Calculated properties

OH-covered SiO2 (101) surface (α-cristobalite model) with 4.9 (Si-O)3Si-OH groups per nm², etch step (*O)SiF3 + HF(g) + HF(g) → *OH + HF(g) + SiF4(g) (HF breaking the last Si-O back bond, with a second HF as the proton's relay; once the site has reacted with 2 HF), 1.63 nm² slab cell by ωB97M-V//r²SCAN+rVV10 with a CCSD(T) cluster correction (remark: r2SCAN+rVV10 missed its lab check on barriers; a higher saddle may lie on the way; the saddle covers only a later part of the step) → intrinsic activation energy (relative to the adsorbed reactant) 1.59 eV, ETS − E_separated reactants 0.46 eV
N-site-doped AlN (P63mc, [P]/([P]+[N]) = 2.78%, N_P = 1.3×10²¹ cm⁻³), periodic charge-neutral doping, pristine r2SCAN lattice constants, SOC not included by DFT (r2SCAN) (remark: not checked against measurements) → rms electron–impurity matrix element times supercell volume at momentum transfer 0.63 Å⁻¹, 0.80 eV from the band edge 61 eV Å³
bixbyite indium(III) oxide, Ga at the In position next to N at the O position (Ga_In–N_O), charge state 0, C1 symmetry by RPBE at r²SCAN's lattice → N–Ga bond length at the defect 2.005 Å
aqueous cleavage of the Si-Si bond of SiF-Si at a corner of a ten-atom silicon cage capped with H, as on a (111) face (a cluster model of silicon), by OH⁻ with N(CH3)4⁺, extra explicit H2O: 3, etchant: 1 mol/L, preassociated, mechanism: associative by LC-ωPBE-D3(BJ)/SMD//B3LYP-D4 (remark: this method missed its lab check) → Gibbs free energy of the reactant complex relative to the separated reactants at 25 °C 24.1 kJ mol⁻¹, ΔG_TS1 relative to the sum of the isolated reactants (Si–O bond making, T = 25 °C) 45.8 kJ mol⁻¹, Gibbs energy of the addition intermediate at 25 °C measured from the isolated reactants -14.9 kJ mol⁻¹, G_TS2 − ΣG(isolated reactants) at 25 °C (cleavage of the Si–Si bond and transfer of H) 23.2 kJ mol⁻¹, Gibbs free energy of the product complex relative to the separated reactants at 25 °C -81.0 kJ mol⁻¹
bare RuO2(110) surface, ordered monolayer of the phosphonic acid C18H39O3P (R-PO(OH)2 → RPO3H* + H*, R = octadecyl, H* on a surface anion), 5.1 × 10¹⁴ molecules/cm², 2 per cell by optB88-vdW on rev-vdW-DF2 geometries (remark: not checked against measurements; r2SCAN+rVV10's magnetism here may be an artefact; noisy by about 0.05 eV) → work function of the bare surface 5.75 eV
m-hafnia, Ti at the Hf position next to H in an interstitial position (Ti_Hf–H_i), total magnetization (μB): 1 for q = 0, 0 for q = -1, metastable minimum for q = 0 by HISS (remark: one charge is never the lowest (negative U); a lower electronic state was found; one vibration describes it poorly; the host also self-traps holes; such values missed their lab check) → full width at half maximum of the emission band at 0 K for hole capture at charge -1 0.58 eV
beta-Si3N4 (0001) surface, 6.0 NH2/nm² + 6.0 NH/nm², reaction N-WCl4* + NH3 + NH3 → N-WCl3(NH2)* + NH3·HCl (co-reactant's ligand exchange; following N-H* + WCl5 → N-WCl4* + HCl; the grafted W is bonded to one N of the surface; one surface proton has also moved), in-plane supercell area 1.50 nm² by transition-state theory on r²SCAN+rVV10 (remark: this method missed its lab check on barriers; the products lie above the transition state) → log10 of the rate constant in s⁻¹ from the adsorbed state at 100 °C -2.8, log10 of the rate constant in s⁻¹ from the adsorbed state at 200 °C 0.4, log10 of the rate constant in s⁻¹ from the adsorbed state at 300 °C 2.4, log10 of the rate constant in s⁻¹ from the adsorbed state at 400 °C 3.9
gaseous S(OiPr)2, name: diisopropoxosulfur by ωB97M-V//ωB97X-D3(BJ) → sulfur 3p content of the orbital containing the added electron in the relaxed negative ion 57 %, oxygen 2p content of the orbital containing the added electron in the relaxed negative ion 35 %, RMS radius of the excess-electron orbital in the relaxed anion 1.8 Å